4H-SiC, beryllium-on-silicon substitution next to a titanium-on-silicon substitution, 4H polytype, charge 0, spin 1, on the hexagonal site of Si and the quasi-cubic site of Si, about Cs symmetry, nucleus: Si with 4 C at 1.87 to 1.90 Å, 1.87 Å from the atom with the most spin, mean of 2 alike
functional: r2SCAN on HSE06 geometries
remark: rough, as it's sensitive to the k-mesh; the isotropic part lacks core polarization
²⁹Si Fermi contact term: 11.3 MHz
silicon-29 dipolar hyperfine coupling constant (A∥ − A_iso)/2: -1.27 MHz

bare Ru(0001), band of the wag of CH2 bonded to C and two Ru (the lower in wavenumber of 2 such; one mode per cell) at the reacting site after the step Et* → CH2=CH2* + H* (earlier: Et is adsorbed alone), 1.0 nm² cell
functional: r2SCAN+rVV10
remark: the product may have lower forms
contribution of the assigned motion to the band: 80 %